DFT-r2SCAN predicts that tetragonal NiRhSc<sub>2</sub> (P4/mmm) has a minimum optical phonon frequency ω<sub>min</sub> at the Γ point (imaginary modes negative) of 131.6 1/cm.
PET-OMat-S (machine-learned potential) gives orthorhombic AgCu<sub>3</sub>V<sub>6</sub> (Amm2) a transverse sound velocity v<sub>t</sub> of the polycrystalline aggregate of 2.595 km/s and a θ<sub>D</sub> from the mean sound velocity of 365.4 K.
DFT-PBEsol gives Ga2Te3 (I41md) (+1.5% biaxial strain in the (001) plane) (remark: doubtful) a static dielectric constant κ of 10.7.
DFT-PBEsol gives orthorhombic ordered Mg<sub>0.75</sub>Zn<sub>0.25</sub>O (Cmmm) (under biaxial strain of +1% in the (001) plane) a minimum optical phonon frequency ω<sub>min</sub> at the Γ point (imaginary modes negative) of 151.8 1/cm, an average lattice thermal conductivity at room temperature of 15.96 W m⁻¹ K⁻¹ and a mean κ<sub>lat</sub> of the monoisotopic crystal at room temperature of 16.49 W m⁻¹ K⁻¹.